Calculated properties

[GGA-PBE] Li2TaNbO6 [C2, No. 5]: formation energy from the elements = -2.6 eV atom⁻¹
[PET-OMat-S (machine-learned potential)] TaW2Si6 [C2/m, No. 12]: bulk elastic modulus = 202 GPa
[GGA-PBEsol] L10 NiPt [P4/mmm], Pd substituting for Pt, 1 in 16: density of states within about 0.4 eV of the Fermi energy = 1.455 states/eV per atom, near-E_F spin polarization = -36.66 %, net spin magnetic moment per cell = 16.13 μB, largest local magnetic moment (spin contribution) = 0.688 μB
[MACE-MPA-0 (machine-learned potential)] Sn2GeSiO8 [C2/m], Sb substituting for Sn, 1 in 6: substitution energy E_sub = 1.0 eV
[GGA-PBE] chalcopyrite copper indium selenide, (110) slab, 8.3 Å film: mean nearest-neighbour distance = 2.440 angstrom, film thickness measured between the outermost atomic centers = 6.699 angstrom, minimum distance between any two atoms = 2.338 angstrom
[r2SCAN+D3(BJ)] W4SSe7 [Cm, No. 8], two-dimensional structure, 1 layer: formation energy from the elements = -0.6 eV atom⁻¹
[GGA-PBEsol] Y3Ti5CdSi6 [P31m]: formation energy from the elements = -0.4 eV atom⁻¹
[revPBE+D3(BJ)] Ba2MgInSiGe [Cm, No. 8] (remark: doubtful: it includes the strain energy of another functional's geometry): formation energy referenced to the Pmm2 phases of Ba2MgInGe2 and Ba2MgInSi2 = 0.267 meV/atom